At the PBE level, B<sub>3</sub>As<sub>2</sub>Sb in #156 (uniaxial [0001] strain of -1.6%) shows a computed smallest direct gap of 1.414 eV.
According to PBE0@PBE, ordered Sr<sub>0.5</sub>Ca<sub>0.5</sub>O in #62 has a computed smallest direct gap of 5.503 eV.
At the PBE level, ordered InGa<sub>0.5</sub>Al<sub>0.5</sub>O<sub>3</sub> in #187 (uniaxial [0001] strain of +1.6%) shows a computed smallest direct gap of 1.852 eV.
In the lab, TlS (TlS II, α-NaFeO2 type, R-3m) shows an optical gap of 1.0 eV (298 K, metastable high-pressure phase, measured at ambient pressure; approximate, ±0.1 eV, optical absorption). According to SCAN, tetragonal thallium monosulfide in #140 (P = 2 GPa) has a computed smallest direct gap of 1.087 eV.
At the HSE06@PBE level, tetragonal LiH<sub>2</sub>N shows a computed smallest direct gap of 5.059 eV.
At the HSE06@PBE level, RbAu in Pm-3m (+0.75% biaxial strain in the (001) plane) shows a computed smallest direct gap of 2.045 eV.
At the GLLB-SC level, SnSi7C8 in Cm shows a computed smallest direct gap of 2.908 eV.
According to PBE, Ga2Al2AsP3 in Fmm2 (+1% uniaxial strain along [010]) has a computed smallest direct gap of 1.479 eV.